## exchange reaction Rh(CH2CHCH2)3(g) + TiCl4(g) → Rh(CH2CHCH2)2Cl(g) + Ti(CH2CHCH2)Cl3(g)
ωB97X-D3(BJ) results
Rh-Cl distance (new bond in the first product): 2.34 Å
Rh-Cl Mayer bond order (new bond in the first product): 0.78
Hirshfeld charge on the Rh in the first product: 0.38 e
Ti-C distance (new bond in the second product): 2.15 Å
Ti-C Mayer bond order (new bond in the second product): 1.73
Hirshfeld charge on the Ti in the second product: 0.38 e

## RuAl (Pm-3m), randomly placed Ar atoms on Ru sites, 6.1 per 100 lattice sites, or 12% of the Ru sites, atoms at rest, averaged over directions
PBEsol + Kubo-Greenwood results
remark: many defects may have changed form on relaxing
residual resistivity: 130 μΩ cm
residual resistivity per defect concentration: 21 μΩ cm per % of sites

## the second intermediate in the aqueous cleavage of the In-Sb bond of In(OH)2(H2O)-SbH2 (a cluster model of InSb) by HBr, 3 further explicit waters, etchant at 1 mol/L, its parts already together, a path on which the metal first binds the new group; at this point: with the bond whole and a new group other than water on the metal
ωB97M-V/SMD//B3LYP-D4 results
In-Sb Wiberg bond order (bond to the leaving group): 0.42
intrinsic atomic orbital charge on the central In: 1.27 e
intrinsic atomic orbital charge on the leaving Sb: 0.51 e
In-Br Wiberg bond order (new bond): 0.65

## ZnF2(110), reaction Zn* + 2 F* + 2 Hdmae(g) → Zn vacancy + Zn(dmae)2(g) + 2 HF(g) (dmae = 2-dimethylaminoethoxide) at a top Zn atom (originally bonded to 5 F), 1.65 nm² cell
rev-vdW-DF2//r²SCAN+rVV10 results
remark: r2SCAN+rVV10 missed its lab check on which materials etch
overall reaction energy per atom removed: 2.84 eV

## a-SiCN:H with 21 at.% H (modeled as Si46N32C26H28), one NH3 molecule, at one cell's bottleneck, in a ring of 10 Si, 6 C and 4 N atoms, centred 1.79 Å from the nearest atom of the undisturbed glass, closest contact H to N 1.85 Å, at the transition state
r²SCAN+rVV10 results
remark: the glass is a bond-switching model; for the intact gas, which may also react with the glass
Bader charge of the molecule: -0.03 e
longest bond length in the molecule: 1.023 Å
largest displacement of an atom of the glass: 1.37 Å
strain energy of the glass: 0.54 eV

## C (Fd-3m), interstitial Zn
HSE06 results
remark: a lower state may be missing; the host's gap may be too narrow; this method missed its lab check
transition level above valence band (+2/0): 1.46 eV
transition level below conduction band (+2/0): 3.83 eV

## amorphous gallium zinc oxide with an atomic Ga:Zn ratio of 1:1, Zn atom (bonded to 4 O at 1.89 to 2.07 Å), defect-free, quenched sample 7
r2SCAN results
remark: such values missed their lab check; a learned potential made the glass
quadrupole coupling C_Q of ⁶⁷Zn: 23.7 MHz
field-gradient asymmetry η: 0.73

## a-SiO2 (4.1 OH/nm²), reaction O-H* + O-La(OH)2* → (O)2La(OH)* + H2O (condensation; following O-H* + LaCp3 → O-La(C5H5)2* + CpH and then O-La(C5H5)2* + H2O → O-La(C5H5)(OH)* + CpH and then O-La(C5H5)(OH)* + H2O → O-La(OH)2* + CpH; the grafted La is bonded to two O and three OH of the surface), 1.45 nm² cell
HSE06-D3(BJ)//r²SCAN+rVV10 results
remark: not checked against measurements; one patch of a glass that a learned potential made; other bonds change too
activation barrier (from the start of the path): 0.05 eV
reverse barrier (from the adsorbed products): 0.23 eV
overall barrier (largest rise from any state to a later one, desorption included): 0.91 eV

## h-boron nitride (P63/mmc, no. 194), defect pair of beryllium substituting for boron and a vacant nitrogen site, at the measured lattice, charge +2, atom: Be with 3 N at 1.56 to 1.89 Å, part of the defect
PBEsol ΔSCF on r²SCAN geometries results
remark: such values missed their lab check, which had only other elements
core-level Be 1s binding-energy shift (relative to Be on B's site at charge -1): 5.00 eV

## the gas-phase ligand exchange Zr(N(CH3)2)4 + SiH2Cl2 → Zr(N(CH3)2)3Cl + SiH2ClN(CH3)2
ωB97M-V//ωB97X-D3(BJ) results
Eckart tunneling factor at the highest transition state (100 °C): 1
Eckart tunneling factor at the highest transition state (200 °C): 1
Eckart tunneling factor at the highest transition state (300 °C): 1
Eckart tunneling factor at the highest transition state (400 °C): 1

## bare wurtzite ZnO(10-10), F atom (in C5HF6O2; bonded to C; one of 6 alike) of reacted hexafluoroacetylacetone (enol) (split into C5HF6O2 (on Zn) and H (on O)), coverage 0.75 per nm²
PBEsol ΔSCF on r²SCAN+rVV10 geometries results
remark: not checked against measurements; other products may be lower
core-level F 1s binding-energy shift (relative to F bonded to C in gaseous Hhfac, a mean over 6 such atoms): -1.54 eV

## CH3OH* → CH3* + OH* on N(CH3)2/Mo(321) (N(CH3)2 precoverage = 3.6 nm⁻²), 1.11 nm² cell
harmonic transition-state theory on r²SCAN+rVV10//rev-vdW-DF2 results
remark: the same calculation in rev-vdW-DF2 missed its lab check on clean surfaces' barriers
log10 of the forward rate constant in s⁻¹ (200 °C): 6.2
log10 of the forward rate constant in s⁻¹ (300 °C): 7.4
log10 of the forward rate constant in s⁻¹ (400 °C): 8.3
log10 of the backward rate constant in s⁻¹ (300 °C, per site at unit coverages): -14.9
log10 of the reaction probability per collision from the gas (300 °C, if the layer doesn't block it): -5.5

## elementary step CH3CH(CH3)OH* → CH3CH(CH2)OH* + H* on Rh(111) precovered with 1.9 cyclopentadienyl groups per nm², 1.57 nm² cell
optB88-vdW//rev-vdW-DF2 results
remark: the same calculation in rev-vdW-DF2 missed its lab check on clean surfaces' barriers
activation barrier from the adsorbed reactant: 0.82 eV

## amorphous In-Ga-Zn oxide (In:Ga:Zn = 2:1:3), In atom (bonded to 5 O at 2.14 to 2.26 Å), defect-free, quenched sample 4
r2SCAN results
remark: such values missed their lab check, which had only other elements; a learned potential made the glass
quadrupole coupling C_Q of ¹¹⁵In: -251 MHz
field-gradient asymmetry η: 0.45

## O-modified TiN(100) (N → 2 O, 1.4 per nm²), initially bare, recoil ejection of TiO2 from the surface, kick along the outward normal to the group TiO2 as a whole with ligands that it shared with its neighbours, which has 4 Ti-N and 4 O-Ti bonds to the surface and whose Ti lies 1.65 Å below the highest atom, 0.71 nm² cell at 0 K, one trajectory after a recoil of 13.15 eV
r²SCAN molecular dynamics results
rise of the TiO2 (at 9.37 fs): 0.520 Å
rise of the TiO2 (at 19.65 fs): 1.04 Å
rise of the TiO2 (at 31.22 fs): 1.55 Å
rise of the TiO2 (at 44.32 fs): 2.04 Å
rise of the TiO2 (at 59.04 fs): 2.52 Å
rise of the TiO2 (at 77.97 fs): 3.05 Å

## luzonite Ga0.75Al0.25As, lithium interstitial defect, an ordered alloy, with the pure elements as reservoirs
rev-vdW-DF2 with HSE06 band edges results
remark: a lower state may be missing; not checked against measurements
formation energy with Fermi level in mid gap: -0.34 eV
most stable charge with Fermi level in mid gap: 1 e